{"formula": "C14H26CoO6", "sg": "P-1", "xc": "r2SCAN+rVV10", "modulus of rigidity [GPa]": 6.4, "elastic modulus [GPa]": 16.5, "Poisson's ratio": 0.29, "ρ [g/cm³]": 1.52, "bulk modulus B [GPa]": 12.6, "universal anisotropy factor A_U": 3.3}
{"formula": "MgPd8Ga2", "sg": "C2/m", "xc": "r2SCAN", "modulus of rigidity [GPa]": 41.1, "elastic modulus [GPa]": 113, "Poisson's ratio": 0.38, "ρ [g/cm³]": 10.3, "bulk modulus B [GPa]": 152, "universal anisotropy factor A_U": 2.1}
{"formula": "CaAu2Al4Si", "sg": "P4/nmm", "xc": "r2SCAN", "modulus of rigidity [GPa]": 49.5, "elastic modulus [GPa]": 128, "Poisson's ratio": 0.29, "ρ [g/cm³]": 6.29, "bulk modulus B [GPa]": 100, "universal anisotropy factor A_U": 0.37}
{"formula": "Ni5As", "sg": "C2/m", "xc": "r2SCAN", "modulus of rigidity [GPa]": 64.1, "elastic modulus [GPa]": 174, "Poisson's ratio": 0.35, "ρ [g/cm³]": 9.31, "bulk modulus B [GPa]": 195, "universal anisotropy factor A_U": 1.2}
{"formula": "KInW2O8", "sg": "P-3m1", "xc": "r2SCAN", "modulus of rigidity [GPa]": 18.3, "elastic modulus [GPa]": 47.1, "Poisson's ratio": 0.29, "ρ [g/cm³]": 5.05, "bulk modulus B [GPa]": 32.0, "universal anisotropy factor A_U": 1.1}
{"formula": "HfMnAl2", "sg": "Cmcm", "xc": "r2SCAN", "modulus of rigidity [GPa]": 76.3, "elastic modulus [GPa]": 188, "Poisson's ratio": 0.23, "ρ [g/cm³]": 7.22, "bulk modulus B [GPa]": 117, "universal anisotropy factor A_U": 0.70}
{"formula": "Ba3P2S8", "sg": "P-3m1", "xc": "r2SCAN+rVV10", "modulus of rigidity [GPa]": 22.0, "elastic modulus [GPa]": 55.7, "Poisson's ratio": 0.27, "ρ [g/cm³]": 3.68, "bulk modulus B [GPa]": 39.6, "universal anisotropy factor A_U": 0.52}
{"formula": "SrCaIr4", "sg": "F-43m", "xc": "r2SCAN", "modulus of rigidity [GPa]": 63.1, "elastic modulus [GPa]": 168, "Poisson's ratio": 0.33, "ρ [g/cm³]": 13.5, "bulk modulus B [GPa]": 169, "universal anisotropy factor A_U": 0.14}